Computed values

1. adsorbed TaF₄ on Si-terminated TaSi₂(101̄2): rev-vdW-DF2 minimum Ta(ads)-Ta(surf) bond distance 2.76 Å, shortest Ta–Si bond length between adsorbate and surface 2.89 Å, shortest F–Si bond length between adsorbate and surface 1.75 Å, maximum Ta-F bond length within the adsorbate 2.26 Å
2. adsorbed Ta(CH₃)₃Cl on Al-terminated Al₃Ta(110): rev-vdW-DF2 minimum Ta(ads)-Ta(surf) bond distance 2.66 Å, shortest Ta–Al bond length between adsorbate and surface 2.77 Å, shortest C–Al bond length between adsorbate and surface 2.18 Å, shortest Cl–Al bond length between adsorbate and surface 2.46 Å, maximum Ta-C bond length within the adsorbate 2.40 Å, d(Ta–Cl) in the adsorbate 2.52 Å